1. first intermediate in the aqueous cleavage of the Si-O bond of SiF3-OSi(NH2)3 (a cluster model of silicon oxynitride) by H3PO4, 3 further explicit waters, etchant at 1 mol/L, associative path; at this point: adduct: ωB97M-V/SMD//B3LYP-D4 Si-O Wiberg bond order (bond to the leaving group) 0.67, intrinsic atomic orbital charge on the central Si 2.02 e, intrinsic atomic orbital charge on the leaving O -1.01 e
2. transition state of the first step in aqueous-phase Si-O cleavage of the SiO$_2$ model compound Si(OSiH$_3$)F$_2$-OSiH$_3$ by H2O, 6 further explicit waters, in pure water, associative path; at this point: Si-O forms: ωB97M-V/SMD//B3LYP-D4 Si-O Wiberg bond order (bond to the leaving group) 0.74, intrinsic atomic orbital charge on the central Si 2.01 e, intrinsic atomic orbital charge on the leaving O -1.02 e, Si-O Wiberg bond order (forming bond) 0.22
3. the second transition state in the aqueous cleavage of the Si-O bond of Si(OH)3-OH by H2PO4⁻, 3 further explicit waters, etchant at 1 mol/L, associative path; at this point: 2 H transfers: ωB97M-V/SMD//B3LYP-D4 Si-O Wiberg bond order (bond to the leaving group) 0.67, intrinsic atomic orbital charge on the central Si 1.88 e, intrinsic atomic orbital charge on the leaving O -0.89 e